{"compound": "(110) vacancy-ordered double perovskite cesium hexabromoplatinate surface", "space_group": "Fm3̄m", "system": "15.6 Å film", "method": "PBE", "ionization energy [eV]": 6.35}
{"compound": "(112̄0) hexagonal TaPbSe₂ surface", "space_group": "P6̄m2", "system": "7.0 Å film", "method": "PBE", "mean distance to the nearest neighbour [Å]": 2.663, "distance between the film's outermost nuclei [Å]": 5.472, "shortest distance between two atoms [Å]": 2.468}
{"compound": "monoclinic SbVS₄", "space_group": "P2/m", "system": "free-standing 2D crystal, 1 layer", "method": "LDA", "remark": "doubtful", "work function [eV]": 5.74}
{"compound": "monoclinic CsInTe₃", "space_group": "P2₁/c", "method": "PET-OMat-S (machine-learned potential)", "volume [Å³/atom]": 46.4}
{"compound": "α-cristobalite SiO2", "space_group": "P41212", "method": "PBE+D3(BJ)", "formation energy [eV/atom]": -2.63, "experimental value": "formation enthalpy -909 kJ/mol (α-cristobalite, 298 K)"}
{"compound": "cubic ZnCd₃Se₄", "space_group": "P4̄3m", "method": "Stillinger-Weber (force field)", "highest zone-centre vibration of the computed cell [cm⁻¹]": 297.4, "energy of mixing from CdSe and ZnSe in the F-43m structure [meV/atom]": 11.02}
{"compound": "orthorhombic BaCl2", "space_group": "Pnma", "system": "(001) surface, 18.7 Å film", "method": "PBE+D3", "electron affinity [eV]": 1.49}
{"compound": "Cs3VCr2F12", "space_group": "Amm2", "method": "PBEsol", "mean distance from Cr to its 6 nearest neighbours [Å]": 1.914}